First-principles data

wurtzite GaN (P63mc), P on N's site next to Sc on Ga's site | HSE06 hybrid DFT | metastable ε(4+/3+) − E_v 0.11 eV | metastable E_c − ε(4+/3+) 3.09 eV
zinc-blende SiGe (F-43m, cubic), H_i–C_Si complex, modeled as an ordered alloy | HSE06 hybrid DFT (remark: C_Si–H_i(+1) can rearrange into a lower defect; C_Si–H_i can rearrange into a lower defect; C_Si(0) can rearrange into a lower defect) | pairing energy (Fermi energy at the valence band edge, positive = bound) 0.85 eV
GeSbTe3 (R-3), (10-17) surface, ending in half a plane of Te over Te (out of SbTe), Ge, Sb (out of SbTe), Te, half a plane of Te and Te, from the bulk band edges | HSE06 hybrid DFT | ionization energy 4.87 eV
Ca2SiS4 (Pnma), Si vacancy | r2SCAN with HSE06 band edges (remark: further charges may be stable) | ε(3−/4−) − E_v 3.01 eV | E_c − ε(3−/4−) 1.24 eV
ScAlO3 perovskite, Si_Al defect | r2SCAN with HSE06 band edges (remark: further charges may be stable) | ZPL for capture of a valence-band hole (initial charge state 0) 5.73 eV | Franck–Condon relaxation energy on hole trapping by the 0 charge state 0.87 eV | average vibrational quantum for hole capture by a center of charge 0 75 meV | lower limit of the Huang-Rhys parameter for hole capture at q = 0 11.6 | classical barrier for nonradiative hole capture in charge state 0 6.84 eV | photoluminescence peak energy for radiative recombination of a valence-band hole with the defect in charge state 0 4.87 eV
zinc indium gallium selenide (ZnInGaSe4) (I-4, tetragonal), (110) surface plane, half a layer of InSe2 termination above Se, from the bulk band edges | HSE06 hybrid DFT | ionization energy 6.60 eV
Ba3(AsO4)2 (R-3m, rhombohedral), Cl_O defect, Wyckoff 6c, x = 0, y = 0, z = 0.33 | r2SCAN with HSE06 band edges (remark: further charges may be stable) | ZPL for capture of a valence-band hole (initial charge state -1) 3.53 eV | Franck–Condon relaxation energy on hole trapping by the -1 charge state 1.16 eV | average vibrational quantum for hole capture by a center of charge -1 63 meV | lower limit of the Huang-Rhys parameter for hole capture at q = -1 18.5 | classical barrier for nonradiative hole capture in charge state -1 1.21 eV | photoluminescence peak energy for radiative recombination of a valence-band hole with the defect in charge state -1 2.37 eV
barium strontium niobium oxide (Ba3SrNb2O9) (P63/m, hexagonal), (10-14) surface plane, 2 O termination above O, from the bulk band edges | HSE06 hybrid DFT | electron affinity χ 1.16 eV
monoclinic HfO2 (P21/c, monoclinic), Sn interstitial migration, q=0 | r2SCAN meta-GGA | migration energy barrier along the [1 0 1] direction 2.16 eV | upper bound for the barrier height of long-range 3-D migration 2.59 eV
HgInAsSe (R3m, rhombohedral), Se_As defect, under the most favorable growth conditions for the defect | r2SCAN+rVV10 with HSE06 band edges (remark: Its formation energy is below zero at every Fermi level, so either the crystal takes up this defect in bulk, or a competing phase that would limit it isn't listed) | defect formation energy of the +1 charge state for E_F at the valence band edge -0.36 eV | defect formation energy of the 0 charge state for E_F at the valence band edge -0.16 eV
YAG (Y3Al5O12) (Ia-3d, cubic), Mg_Y defect | HSE06 hybrid DFT | ε(1+/0) − E_v 0.94 eV | E_c − ε(1+/0) 5.37 eV | ε(0/1−) − E_v 0.99 eV | E_c − ε(0/1−) 5.32 eV
Pt0.952Ti0.048Se2 (P-3m1, trigonal), randomly substituted solid solution | r2SCAN+rVV10 | average volume per atom 21.5 Å3/atom